Simulation summary

At the ωB97M-V//ωB97X-D3(BJ) level, gaseous SiF2(OEt) (name: ethoxodifluorosilicon) shows a Si(3s) character of the hole left by vertical ionisation of 35 %, a Si(3p) character of the hole left by vertical ionisation of 28 %, an O(2p) character of the hole left by vertical ionisation of 14 %, a F(2p) character of the hole left by vertical ionisation of 13 %, a proportion of the orbital vacated on vertical ionisation lying outside the occupied shells of the free atoms of 7 % and a √⟨r²⟩ of the orbital emptied upon vertical ionization of 1.6 angstrom.